{"formula": "hexagonal lanthanum(III) oxide", "sg": "P-3m1, #164", "case": "Zr_La–v_O pair, charge 0, spin 1/2, on the O site with 4 La at a mean 2.39 Å, about Cs symmetry, nucleus: La with 7 O at 2.36 to 2.69 Å, 3.99 Å from the atom with the most spin, mean of 2 alike", "xc": "DD-PBE0 on HSE06 geometries", "remark": "hardly checked against measurements for such a metal; this charge is never the stable one; the orbital term is left out, and may be large; the isotropic part lacks core polarization", "isotropic ¹³⁹La hyperfine coupling a [MHz]": 8.76, "axial ¹³⁹La hyperfine coupling b (A∥ = a + 2b) [MHz]": 0.45}